Simulation summary

reaction Al(dmap)* → Al* + dmap* on Al/Ni-terminated NiAl(110), dmap: 1-dimethylamino-2-propoxide | optB88-vdW//rev-vdW-DF2 (remark: this method puts whole depositions too far uphill) | reaction energy with each species adsorbed separately 1.16 eV
β-gallium oxide, phosphorus replacing oxygen, charge +1, on the O site with 3 Ga at 1.84 to 1.94 Å, atom: P with 1 O at 1.74 Å and 3 Ga at 2.22 to 2.24 Å, part of the defect | r²SCAN | P Bader charge q (ground state) 0.09 e